AgCdCuSc (F-43m) (on the lattice of ScAgCuIn) was studied in HSE06, where its lowest optical phonon at the zone centre (negative if imaginary) equals 92.90 cm⁻¹. Within MACE-MPA-0 (machine-learned potential), Mg2O3SZr (Cm) is found to have an energy of formation of -2.58 eV per atom. CaF6Th (Fm-3m) was studied in HSE06, where its volume equals 22.7 Å³ per atom. Within PBEsol+DMFT, FeGe3La (I4mm) is found to have a largest lasting moment of a d shell in the paramagnet of 0.254 μB, a largest instantaneous moment of a d shell of 1.721 μB and a mass enhancement of the quasiparticles of 1.268.